DFT results

PBEsol on r2SCAN geometries run on amorphous Al₂O₃ sandwiched between TiN(001) electrodes, O vacancy (2.2 Å into the amorphous Al2O3 from the electrode's outer plane; nearest its centre are Al at 1.6 Å, Al at 1.9 Å and Al at 2.0 Å) in a stack (remark: atoms' shifts narrowly missed their lab check; one small model of the interface; the stack has a lower, rebuilt form) finished: initial-state Al 2p BE with the defect minus that without it, for one atom 1.6 Å from the defect center = -0.07 eV, initial-state Al 2p BE with the defect minus that without it, for one atom 1.9 Å from the defect center = -0.02 eV, initial-state Al 2p BE with the defect minus that without it, for one atom 2.0 Å from the defect center = 0.01 eV, initial-state Ti 2p BE with the defect minus that without it, for one atom 2.2 Å from the defect center = -0.07 eV, initial-state O 1s BE with the defect minus that without it, for one atom 2.4 Å from the defect center = 0.26 eV, initial-state O 1s BE with the defect minus that without it, for one atom 2.6 Å from the defect center = 0.06 eV
PBEsol on HSE06 geometries run on Al₂O₃ on the As-terminated In₀.₅Ga₀.₅As(001) surface, As dangling bond (backed by one As, one Ga and one In) with added F (charge -1; spin moment 1 μB; 0.2 Å into the In0.5Ga0.5As from the interface; nearest its centre are F at 1.4 Å, As at 1.4 Å and Al at 2.8 Å) in a stack (remark: atoms' shifts narrowly missed their lab check; one small model of the interface; the alloy is an ordered stand-in; the passivant doesn't stay bonded at the defect; the defect has rebonded away from its first site) finished: initial-state Al 2p BE with the defect minus that without it, for one atom 4.1 Å from the defect center = -0.33 eV, initial-state O 1s BE with the defect minus that without it, for one atom 4.4 Å from the defect center = -0.28 eV, defect-induced Al 2p core-level binding energy shift (initial-state approximation, single atom at 4.7 Å from the defect centre, lower-valued of 2 groups there) = -0.51 eV, defect-induced initial-state Al 2p binding-energy shift for one atom 4.7 Å from the defect center (higher-valued of 2 site types at that distance) = -0.30 eV, initial-state As 3d BE with the defect minus that without it, for one atom 4.9 Å from the defect center = -0.05 eV